{"compound": "CuAu5In2", "space_group": "Pmm2", "system": "+1% equibiaxial strain in (010)", "method": "r²SCAN", "length of lattice vector a [Å]": 4.674, "b-axis lattice constant [Å]": 5.917, "unit-cell parameter c [Å]": 5.174, "crystallographic density Dx [g/cm^3]": 14.83, "mean distance to the closest neighbouring atom [Å]": 2.848, "minimum first-shell coordination distance d_min of In [Å]": 2.862}